Within rev-vdW-DF2, HfZrVSe6 (R3) (on the lattice of HfZrTaSe6) is found to have a mean density of states in a window of roughly ±0.2 eV centred on E_F of 0.537 states/eV per atom, a spin polarization near the Fermi level of 79.26 % and a largest local magnetic moment (spin contribution) of 1.234 Bohr magnetons.
Within r²SCAN, WPt5Pd2 (Fmmm) is found to have a mean density of states in a window of roughly ±0.2 eV centred on E_F of 0.809 states/eV per atom.
Sc2AuGa3 (P3m1) (+3.6% shear strain between [0001] and [11-20]) was studied in GGA-PBEsol, where its mean density of states in a window of roughly ±0.2 eV centred on E_F equals 0.289 states/eV per atom, its strain energy equals 4.928 meV/atom and its shear stress equals 2.430 GPa.
rock-salt ScP (Fm-3m) was studied in GGA-PBEsol, where its mean density of states in a window of roughly ±0.2 eV centred on E_F equals 0.131 states/eV per atom.
YNi3Si2 (P6/mmm) was studied in GGA-PBEsol, where its mean density of states in a window of roughly ±0.2 eV centred on E_F equals 0.775 states/eV per atom.
Cd2Ga2Sn3 (P-1) was studied in GGA-PBEsol, where its mean density of states in a window of roughly ±0.2 eV centred on E_F equals 0.394 states/eV per atom.
Sn2TiTe2Se4 (C2/m) was studied in r2SCAN+rVV10, where its mean density of states in a window of roughly ±0.2 eV centred on E_F equals 0.388 states/eV per atom.
Within r²SCAN, LaNiAl (P-62m) is found to have a mean density of states in a window of roughly ±0.2 eV centred on E_F of 0.697 states/eV per atom.